1. Nb2N (P-31m): DFT-r2SCAN average Bader charge of Nb 0.87 e, average Bader charge of N -1.75 e